Simulation summary

Task: estimate the DFT (r2SCAN) result for Ga4AsSb3 in Cmmm (on the lattice of In4AsSb3).
Answer: ⟨dNN⟩ 2.966 angstrom and average Ga-site bond length (13 nearest neighbors) 3.404 angstrom

Q: What does PET-OMAD-S (machine-learned potential) give for Al₂PAs in P3m1?
A: The atomic volume is 21.6 Å^3/atom.

Q: What does Tersoff (force field) give for Si3C in R3m?
A: The atomic volume is 14.4 Å^3/atom.

Q: What does PET-OMat-S (machine-learned potential) give for Cs₄PdNiSb₄ in C2/m?
A: The B0 is 14 GPa.

Task: estimate the rev-vdW-DF2 result for W₂MoNbS₈ in P3m1 (at 4 GPa).
Answer: atomic volume 17.1 Å^3/atom

Task: estimate the SevenNet-l3i5 (machine-learned potential) result for Pb₄S₃Se in P2/c.
Answer: atomic volume 27.8 Å^3/atom

Q: What does rVV10 give for Ge2SbBiTe5 in P3m1?
A: The D_calc is 6.335 g/cm3, the ⟨dNN⟩ is 3.015 angstrom, the lattice parameter a is 4.361 angstrom, the unit-cell parameter c is 35.46 angstrom and the average Bi-site bond length (3 nearest neighbors) is 3.084 angstrom.

Task: estimate the DFT (PBE) result for LaTaO4 in P-4m2 (remark: doubtful: it includes the strain energy of another functional's geometry).
Answer: formation enthalpy -2.87 eV/atom

Q: What does DFT (PBE) give for RuCo₂NiSi₈ in R3m (-2% biaxial strain in the (10-10) plane)?
A: The atomic volume is 13.3 Å^3/atom.

Q: What does DFT (LDA) give for Ti₄Si₃Ge in Cmmm (+1.2% shear strain between [010] and [001])?
A: The ⟨dNN⟩ is 2.587 angstrom, the d_min(Si–first shell) is 2.560 angstrom and the longest center-to-vertex distance in the Si coordination polyhedron is 2.840 angstrom.

Task: estimate the optB88-vdW result for Cd₂SSe in R3̄m.
Answer: atomic volume 22.1 Å^3/atom

Q: What does AM05 give for WMoN2 in Pmm2?
A: The near-Fermi-level density of states (DOS, window half-width ≈ 0.2 eV) is 0.504 states/eV per atom and the Fermi-surface average of vF is 5.650 10⁵ m/s.

Q: What does LDA (VWN) give for Sn₂S₃Se in P2₁/m?
A: The calculated band-gap energy is 0.67 eV.

Task: estimate the DFT (PBE) result for PbGeSiO₆ in P2.
Answer: directional harmonic mean hole mass ⟨1/mh*⟩⁻¹ 3.128 m_0

Task: estimate the rev-vdW-DF2 result for InB₅N₆ in P6̄2m.
Answer: formation enthalpy -0.77 eV/atom

Q: What does DFT (PBEsol) give for In₂GaB₃N₆ in Cm?
A: The atomic volume is 9.5 Å^3/atom.

Q: What does DFT (PBE) give for Ti2TaVSi4 in Pmm2 (+1.5% biaxial strain in the (001) plane, other dimensions held)?
A: The ⟨dNN⟩ is 2.650 angstrom, the d_min(Ti–first shell) is 2.658 angstrom and the longest center-to-vertex distance in the Ti coordination polyhedron is 2.970 angstrom.

Q: What does PW91+SOC give for NbTiN₂ in P4/mmm (on the lattice of HfTiN2)?
A: The near-Fermi-level density of states (DOS, window half-width ≈ 0.2 eV) is 0.499 states/eV per atom and the Fermi-surface average of vF is 7.418 10⁵ m/s.

Task: estimate the optB88-vdW result for a sheet of InGaSe2.
Answer: calculated band-gap energy 1.65 eV

Q: What does DFT (PBEsol) give for an atomically thin sheet of BiSbSTe₂?
A: The formation enthalpy is -0.21 eV/atom.

Task: estimate the Tersoff (force field) result for Ge3Si7 in R3m (+0.8% biaxial strain in the (010) plane).
Answer: ΔE vs. the undeformed cell 1.585 meV/atom and mean in-plane normal stress in the tension-positive convention 1.505 GPa

Task: estimate the DFT (PBEsol) result for Co2ZrSi2 in I4/mmm (+3% uniaxial strain along [001]).
Answer: atomic volume 13.4 Å^3/atom

Q: What does DFT (PBEsol) give for hexagonal Na₃Sb (remark: without LO-TO splitting)?
A: The highest optical phonon frequency at Γ is 204 1/cm.

Q: What does DFT (PBEsol) give for Hg₂Zn₃S₄Se in R3m?
A: The effective mass of electrons is 0.07 m_0.